At the r2SCAN level, an O atom (bonded to 4 Zn; 3.12 Å from the defect) at an O vacancy (charge +2; the missing O was bonded to 4 Zn; nearest metals Zn at 2.2 Å, Zn at 2.2 Å, Zn at 2.3 Å, Zn at 2.6 Å and In at 2.9 Å) in amorphous In-Zn oxide (In:Zn = 1:5) (remark: such values missed their lab check; a learned potential made the glass) shows a quadrupole coupling C_Q of ¹⁷O of 1.86 MHz and a field-gradient asymmetry η of 0.62.
According to r2SCAN, an O atom (bonded to 2 Ga and 1 Zn; 3.76 Å from the defect) at interstitial H (charge +1; as a hydroxyl; nearest metals Ga at 2.5 Å, Ga at 2.6 Å, Ga at 2.7 Å, Zn at 2.9 Å and Ga at 2.9 Å) in amorphous ternary oxide containing gallium and zinc in a mole ratio of 2 to 1 (remark: such values missed their lab check; a learned potential made the glass; includes a lasting rearrangement of the glass) has a quadrupole coupling C_Q of ¹⁷O of 5.29 MHz and a field-gradient asymmetry η of 0.48.
According to LAK on r²SCAN geometries, an O atom (bonded to 2 In and 1 Ga; 3.20 Å from the defect) at an O vacancy holding one H (charge +1; as H on metal; the missing O was bonded to 1 In and 2 Ga; nearest metals Ga at 1.9 Å, Ga at 1.9 Å, In at 2.4 Å, In at 3.4 Å and Ga at 3.5 Å) in amorphous ternary oxide containing indium and gallium in a mole ratio of 1 to 1 (remark: such values missed their lab check; a learned potential made the glass) has a quadrupole coupling C_Q of ¹⁷O of 5.68 MHz.
At the r²SCAN with semicore states level, an O atom (bonded to 3 In and 1 Ga at 1.89 to 2.24 Å) in amorphous ternary oxide containing indium and gallium in a mole ratio of 3 to 1 (defect-free, quenched sample 8) (remark: such values missed their lab check; a learned potential made the glass) shows a quadrupole coupling C_Q of ¹⁷O of 1.75 MHz.
At the LAK on r²SCAN geometries level, an O atom (bonded to 2 In, 1 Ga and 1 Zn; to 1 In, 1 Ga and 1 Zn without the defect; 3.81 Å from the defect) at an O vacancy holding one H (charge -1; as H on metal; the missing O was bonded to 1 In, 1 Ga and 1 Zn; nearest metals Zn at 2.2 Å, Ga at 2.2 Å, In at 2.5 Å, Ga at 2.8 Å and Zn at 3.1 Å) in amorphous indium gallium zinc oxide with an atomic ratio of In:Ga:Zn = 1:4:1 (remark: such values missed their lab check; a learned potential made the glass; it may ionize in a larger cell; metals trap two of the electrons, and in HSE06 such forms are almost never as stable as charge +1) shows a quadrupole coupling C_Q of ¹⁷O of -4.00 MHz.
According to LAK on r²SCAN geometries, an O atom (bonded to 3 In and 1 Zn; 3.62 Å from the defect) at an O vacancy holding two H (charge 0; as two H on metals; the missing O was bonded to 4 In; nearest metals In at 1.7 Å, In at 2.4 Å, In at 2.4 Å, In at 2.8 Å and Zn at 3.7 Å) in amorphous ternary oxide containing indium and zinc in a mole ratio of 2 to 1 (remark: such values missed their lab check; a learned potential made the glass; includes a lasting rearrangement of the glass) has a quadrupole coupling C_Q of ¹⁷O of -2.13 MHz.
According to r2SCAN, an O atom (bonded to 3 Ga; 3.19 Å from the defect) at an O vacancy (charge +2; the missing O was bonded to 3 Ga; nearest metals Ga at 1.9 Å, Ga at 2.6 Å, Ga at 2.8 Å, Ga at 3.0 Å and Ga at 3.0 Å) in amorphous ternary oxide containing gallium and zinc in a mole ratio of 5 to 1 (remark: such values missed their lab check; a learned potential made the glass; includes a lasting rearrangement of the glass) has a quadrupole coupling C_Q of ¹⁷O of 5.03 MHz and a field-gradient asymmetry η of 0.56.
According to HSE06 on r²SCAN geometries, an O atom (bonded to 2 In and 1 Ga; 2.58 Å from the defect) at an O vacancy holding two H (charge 0; as two H on metals; the missing O was bonded to 1 In, 2 Ga and 1 Zn; nearest metals Ga at 2.0 Å, Ga at 2.2 Å, In at 2.3 Å, Zn at 2.8 Å and Ga at 3.4 Å) in amorphous In-Ga-Zn oxide (In:Ga:Zn = 2:3:1) (remark: such values missed their lab check; a learned potential made the glass) has a quadrupole coupling C_Q of ¹⁷O of 5.16 MHz.
According to HSE06 on r²SCAN geometries, an O atom (bonded to 2 Ga and 1 Zn; 3.08 Å from the defect) at interstitial H (charge -1; as H on metal; nearest metals Zn at 1.7 Å, Ga at 1.7 Å, Zn at 2.6 Å, Ga at 3.2 Å and In at 3.3 Å) in amorphous indium gallium zinc oxide with an atomic ratio of In:Ga:Zn = 1:1:2 (remark: such values missed their lab check; a learned potential made the glass; usually not the lowest form at this charge; includes a lasting rearrangement of the glass) has a quadrupole coupling C_Q of ¹⁷O of 5.71 MHz.
At the LAK on r²SCAN geometries level, an O atom (bonded to 1 Ga and 3 Zn; 3.93 Å from the defect) at an O vacancy with one H 2.8 Å away (charge -1; as H on metal; the missing O was bonded to 3 Ga; the metals nearest to the vacant site are Ga at 1.5 Å, Ga at 1.6 Å, Ga at 2.5 Å, Zn at 3.3 Å and Zn at 3.7 Å) in amorphous Ga-Zn oxide (Ga:Zn = 1:2) (remark: such values missed their lab check; a learned potential made the glass; metals trap two of the electrons, and in HSE06 such forms are almost never as stable as charge +1) shows a quadrupole coupling C_Q of ¹⁷O of -2.33 MHz.
According to LAK on r²SCAN geometries, an O atom (bonded to 4 Zn at 1.94 to 1.96 Å) in amorphous Ga-Zn oxide (Ga:Zn = 1:5) (defect-free, quenched sample 6) (remark: such values missed their lab check; a learned potential made the glass) has a quadrupole coupling C_Q of ¹⁷O of -1.71 MHz.
At the HSE06 on r²SCAN geometries level, an O atom (bonded to 1 In and 3 Ga; 3.65 Å from the defect) at interstitial H (charge -1; as a hydroxyl; nearest metals Ga at 2.6 Å, In at 2.7 Å, Ga at 2.8 Å, Ga at 2.9 Å and Ga at 3.2 Å) in amorphous ternary oxide containing indium and gallium in a mole ratio of 1 to 5 (remark: such values missed their lab check; a learned potential made the glass; metals trap two of the electrons, and in HSE06 such forms are almost never as stable as charge +1; includes a lasting rearrangement of the glass) shows a quadrupole coupling C_Q of ¹⁷O of 0.99 MHz.